DFT results

diamond cubic silicon, substitutional Pt dopant (PtSi), net spin 0 μB at charge 0 and 1 μB at charge -1 by HSE06 + one-dimensional multiphonon theory (remark: the spin is unsure; the carrier changes its orbital on the way; from an extrapolated curve; such values missed their lab check badly, and real capture can be far faster) => electron capture cross section by direct multiphonon emission at room temperature for the defect in charge state 0 2.4e-16 cm², electron capture cross section by direct multiphonon emission at 150 K for the defect in charge state 0 2.4e-16 cm², electron capture cross section by direct multiphonon emission at 450 K for the defect in charge state 0 2.2e-16 cm², electron capture coefficient Cn at room temperature by direct multiphonon capture, initial charge state 0 5.1e-09 cm³/s, Eσ for electron capture near 300 K, initial charge state q = 0 0.00 eV
amorphous TiO₂ with 4.1 OH/nm², reaction O-H* + Ru(C6H6)(chd) → O-Ru(chd)(C6H6·H)* (Ru(C6H6)(chd) = (benzene)(1,3-cyclohexadiene)ruthenium), 1.46 nm² cell, gas at 10 Pa by transition-state theory on HSE06-D3(BJ)//r2SCAN+rVV10 (remark: r2SCAN+rVV10 missed its lab check on sticking probabilities; a lower path may exist; one patch of a glass that a learned potential made; the product can fall back, so it assumes a further step that takes 1 s; with estimated vibrations) => base-10 logarithm of the per-site net rate in s⁻¹ at 150 °C, assuming no competing reactions -6.0, base-10 logarithm of the per-site net rate in s⁻¹ at 250 °C, assuming no competing reactions -7.3, base-10 logarithm of the per-site net rate in s⁻¹ at 350 °C, assuming no competing reactions -8.6, base-10 logarithm of the per-site net rate in s⁻¹ at 450 °C, assuming no competing reactions -9.6
amorphous multicomponent oxide with In, Ga and Zn cations in a mole ratio of 1:3:2, O atom (neighbours Ga at 1.84 Å (which has 5 O), Zn at 1.93 Å (4 O), Zn at 1.96 Å (4 O); 2.49 Å from the defect) at interstitial H (charge 0; as H on metal; nearest metals Zn at 1.8 Å, Ga at 1.9 Å, Ga at 2.8 Å, Ga at 2.8 Å and Zn at 3.1 Å) by LAK on r2SCAN geometries (remark: a learned potential made the glass; this form is never the stable one in HSE06) => isotropic ¹⁷O hyperfine constant a_iso -16.3 MHz, ¹⁷O HFC tensor principal value of least magnitude 4.5 MHz, ¹⁷O hyperfine tensor eigenvalue of second-largest magnitude 5.2 MHz, ¹⁷O hyperfine principal value (largest in magnitude) -58.8 MHz
a-Si₃N₄, reaction Si-N + H2S → Si-SH + H-N of one molecule with one Si-N bond, at one 1.81 Å bond picked as typical, with the attacked Si bonded to 4 N, and the leaving N to 3 Si at angles of 114° and 125° to the bond by rev-vdW-DF2 on r2SCAN+rVV10 geometries (remark: the same calculation in r2SCAN+rVV10 missed its lab check on reaction energies; a learned potential made the glass; other bonds change too) => energy of the product minus that of the free molecule plus the empty glass 3.88 eV
interstitial Ru solute atom in hydrogen-containing amorphous silicon nitride (SiN:H, 20% H), mean over cells' lowest sites by r²SCAN (remark: not checked against measurements; the glass is a bond-switching model; charge or spin leaves the guest in some cells; an electronic state is unsure; the guest binds to a flaw of the glass in some cells; inside a band) => (4+/3+) defect level above the top of the valence band -0.98 eV, (3+/2+) defect level above the top of the valence band -0.40 eV
4H-silicon carbide, interstitial F atom complexed with a substitutional B impurity at the Si site (Fᵢ–B_Si), 4H polytype, charge 0, Cs symmetry, local vibrational mode: the highest of 4 by HSE06 at r2SCAN's lattice (remark: the structure may be metastable in r2SCAN; may lie within the host's longitudinal optical band) => wave number within the harmonic approximation 981 cm^-1
CH₃CH(CH₃)NCHCO(ads) → CH₃CH(CH₃)NCH(ads) + CO(ads) on Ni(111) by optB88-vdW//rev-vdW-DF2 (remark: the same calculation in rev-vdW-DF2 missed its lab check) => ETS − EIS, with the adsorbed reactant as initial state 0.46 eV
C2/m β-Ga₂O₃ with 4.17% Ta-for-Ga substitution (1.6×10²¹ dopants per cm³), periodic array of neutral dopants, site beside 6 O, at the undoped r2SCAN lattice, no spin-orbit coupling by LAK on r2SCAN geometries (remark: not checked against measurements) => EF − EC 1.361 eV